formula; space group; functional; remark; cell volume per atom [Å^3/atom]
NbFeIr6; P-6m2; GAM; not the ground state; 15